Within PBE+D3, the (11-20) surface of wurtzite AlN [P63mc] (7.8 Å film) is found to have an ionization energy of 5.61 eV. Experimentally, AlN (P63mc) has an ionisation energy of 9.5 eV (air-exposed epitaxial film, unchanged after sputter and anneal, synchrotron ARUPS).

The (11-20) face of trigonal PdPtRb4C4 [P-3m1] (5.3 Å film) was studied in PBEsol, where its ionization energy equals 1.41 eV.